Computed values

Calculations on Al substituting for In near the a-Al2O3/a-In3GaZn2O8 interface (within non-crystalline Al2O3, 0.1 Å from interface no. 1) with HSE06 (remark: one site in one model; this method missed its lab check) yield a transition level above valence band of amorphous In3GaZn2O8 (+2/0) of 1.02 eV.
With HISS, we obtain for interstitial O near the interface of amorphous HfO2 on amorphous In3GaZn2O8 (5.9 Å into the amorphous HfO2 from interface 1, bonded to 2 Hf + 1 O at charge +2, bonded to 3 Hf at charge -2) (remark: one site in one model; a metastable level in HSE06; the glass itself may hold the carrier; the same calculation in HSE06 missed its lab check) a transition level above valence band of amorphous In3GaZn2O8 (0/-1) of 2.31 eV.